Ga4BAs5 (I-4)
functional: GGA-PBEsol
remark: doubtful
static dielectric constant ε0: 15.3

ordered Hg0.25Cd0.75Se0.5Te0.5 (#35)
functional: PET-OMAD-S (machine-learned potential)
remark: without LO-TO splitting
highest phonon wavenumber at q = 0 (without LO–TO splitting): 174 cm⁻¹

GaY2Lu2N5 (#166)
functional: PBE0
lowest zone-center optical phonon frequency (negative if imaginary): 50.14 cm⁻¹

TeS (P1)
functional: GGA-PBEsol
V/N: 26.1 Å³/atom

Zn2MgBeS4 (#111)
functional: GGA-PBEsol
remark: without LO-TO splitting
highest phonon wavenumber at q = 0 (without LO–TO splitting): 498 cm⁻¹

ordered Zr0.5Ti0.5Te2 (#10)
functional: rVV10
remark: doubtful
DOS within ~0.2 eV of EF: 0.381 states/eV per atom

ordered LiMg0.75Zn0.25As (#215)
functional: SCAN
ΔEf: -0.78 eV/atom

Cs2TeO4 (#139)
functional: mBEEF
hole effective mass (harmonic mean over directions): 1.918 m_0